Calculated properties

[a learned potential, on a structure that the potential relaxed and DFT didn't] CaMgBO3F (space group #62): MLIP-relaxed volume (no DFT relaxation) = 11.08 Å³ per atom, formation energy from a machine-learning potential on its own relaxed structure without DFT relaxation = -3.310 eV per atom, ΔE_MLIP vs. competing phases (MLIP-relaxed, not DFT-relaxed) = 43 meV/atom
[a learned potential, on a structure that the potential relaxed and DFT didn't] intermetallic TiVGa (space group #194): MLIP-relaxed volume (no DFT relaxation) = 14.86 Å³ per atom, formation energy from a machine-learning potential on its own relaxed structure without DFT relaxation = -0.355 eV per atom, ΔE_MLIP vs. competing phases (MLIP-relaxed, not DFT-relaxed) = 9 meV/atom
[a learned potential, on a structure that the potential relaxed and DFT didn't] iron platinum aluminum boride (FePt6AlB) (space group #129): MLIP-relaxed volume (no DFT relaxation) = 14.07 Å³ per atom, formation energy from a machine-learning potential on its own relaxed structure without DFT relaxation = -0.380 eV per atom, ΔE_MLIP vs. competing phases (MLIP-relaxed, not DFT-relaxed) = 64 meV/atom
[a learned potential, on a structure that the potential relaxed and DFT didn't] hafnium tantalum chromium boride (HfTaCrB6) (space group #87): MLIP-relaxed volume (no DFT relaxation) = 9.51 Å³ per atom, formation energy from a machine-learning potential on its own relaxed structure without DFT relaxation = -0.369 eV per atom, ΔE_MLIP vs. competing phases (MLIP-relaxed, not DFT-relaxed) = 353 meV/atom
[a learned potential, on a structure that the potential relaxed and DFT didn't] YZrPt2GeAs (space group P21/m): MLIP-relaxed volume (no DFT relaxation) = 17.65 Å³ per atom, formation energy from a machine-learning potential on its own relaxed structure without DFT relaxation = -1.141 eV per atom, ΔE_MLIP vs. competing phases (MLIP-relaxed, not DFT-relaxed) = 93 meV/atom
[a learned potential, on a structure that the potential relaxed and DFT didn't] sodium tin sulfide (NaSnS) (space group #164): MLIP-relaxed volume (no DFT relaxation) = 28.47 Å³ per atom, formation energy from a machine-learning potential on its own relaxed structure without DFT relaxation = -0.786 eV per atom, ΔE_MLIP vs. competing phases (MLIP-relaxed, not DFT-relaxed) = 86 meV/atom
[a learned potential, on a structure that the potential relaxed and DFT didn't] Na2VS2O9 (space group #9): MLIP-relaxed volume (no DFT relaxation) = 13.71 Å³ per atom, formation energy from a machine-learning potential on its own relaxed structure without DFT relaxation = -2.003 eV per atom, ΔE_MLIP vs. competing phases (MLIP-relaxed, not DFT-relaxed) = 30 meV/atom
[a learned potential, on a structure that the potential relaxed and DFT didn't] molybdenum manganese ruthenium boride (Mo3MnRu3B3) (space group #186): MLIP-relaxed volume (no DFT relaxation) = 11.58 Å³ per atom, formation energy from a machine-learning potential on its own relaxed structure without DFT relaxation = -0.232 eV per atom, ΔE_MLIP vs. competing phases (MLIP-relaxed, not DFT-relaxed) = 86 meV/atom
[a learned potential, on a structure that the potential relaxed and DFT didn't] BiRh3S6 (space group Cmcm): MLIP-relaxed volume (no DFT relaxation) = 18.03 Å³ per atom, formation energy from a machine-learning potential on its own relaxed structure without DFT relaxation = -0.370 eV per atom, ΔE_MLIP vs. competing phases (MLIP-relaxed, not DFT-relaxed) = 153 meV/atom
[a learned potential, on a structure that the potential relaxed and DFT didn't] lanthanum iron oxide (LaFe3O6) (space group #45): MLIP-relaxed volume (no DFT relaxation) = 11.91 Å³ per atom, formation energy from a machine-learning potential on its own relaxed structure without DFT relaxation = -2.181 eV per atom, ΔE_MLIP vs. competing phases (MLIP-relaxed, not DFT-relaxed) = 133 meV/atom
[a learned potential, on a structure that the potential relaxed and DFT didn't] BeSi2O5 (space group I222): MLIP-relaxed volume (no DFT relaxation) = 13.29 Å³ per atom, formation energy from a machine-learning potential on its own relaxed structure without DFT relaxation = -3.113 eV per atom, ΔE_MLIP vs. competing phases (MLIP-relaxed, not DFT-relaxed) = 72 meV/atom
[a learned potential, on a structure that the potential relaxed and DFT didn't] Co2NiB (space group Pnma): MLIP-relaxed volume (no DFT relaxation) = 9.28 Å³ per atom, formation energy from a machine-learning potential on its own relaxed structure without DFT relaxation = -0.169 eV per atom, ΔE_MLIP vs. competing phases (MLIP-relaxed, not DFT-relaxed) = 36 meV/atom
[a learned potential, on a structure that the potential relaxed and DFT didn't] Zr3TaWTc3C4 (space group #99): MLIP-relaxed volume (no DFT relaxation) = 13.16 Å³ per atom, formation energy from a machine-learning potential on its own relaxed structure without DFT relaxation = -0.614 eV per atom, ΔE_MLIP vs. competing phases (MLIP-relaxed, not DFT-relaxed) = 51 meV/atom
[a learned potential, on a structure that the potential relaxed and DFT didn't] iron palladium aluminum boride (FePd6AlB) (space group #146): MLIP-relaxed volume (no DFT relaxation) = 13.74 Å³ per atom, formation energy from a machine-learning potential on its own relaxed structure without DFT relaxation = -0.399 eV per atom, ΔE_MLIP vs. competing phases (MLIP-relaxed, not DFT-relaxed) = 57 meV/atom
[a learned potential, on a structure that the potential relaxed and DFT didn't] indium chromium telluride (In2CrTe6) (space group #2): MLIP-relaxed volume (no DFT relaxation) = 31.61 Å³ per atom, formation energy from a machine-learning potential on its own relaxed structure without DFT relaxation = -0.266 eV per atom, ΔE_MLIP vs. competing phases (MLIP-relaxed, not DFT-relaxed) = 61 meV/atom
[a learned potential, on a structure that the potential relaxed and DFT didn't] TiAs (space group Fm-3m): MLIP-relaxed volume (no DFT relaxation) = 17.17 Å³ per atom, formation energy from a machine-learning potential on its own relaxed structure without DFT relaxation = -0.888 eV per atom, ΔE_MLIP vs. competing phases (MLIP-relaxed, not DFT-relaxed) = 98 meV/atom [experiment: TiAs (P63/mmc): formation enthalpy = -149.7 kJ/mol]